Simulation summary

At the r²SCAN shifted to the HSE06 gap+SOC level, K2AtF (P4/nmm, tetragonal) shows a zero-frequency electronic refractive index of 1.73, an optical permittivity ε_opt of 3.00, a real part of the complex refractive index at 589 nm of 1.78, a zero-frequency electronic birefringence Δn(0) of 0.027, a birefringence value (Δn) at λ = 589 nm of 0.034 and an Abbe no. of 20.

According to r²SCAN shifted to the HSE06 gap, EuLa2S4 (I-42d, tetragonal) has a zero-frequency electronic refractive index of 2.59, an optical permittivity ε_opt of 6.70, a real part of the complex refractive index at 589 nm of 3.10, a zero-frequency electronic birefringence Δn(0) of 0.033, a birefringence value (Δn) at λ = 589 nm of 0.197 and a direct optical absorption onset E_onset at 1 μm⁻¹ of 1.88 eV.